DFT results

| formula | space group | theory | alloy formation enthalpy from the F-43m parent compounds InSb and AlSb [meV/atom] |
|---|---|---|---|
| tetragonal ordered Al0.5In0.5Sb | P-4m2 | SCAN+rVV10 | 7.346 |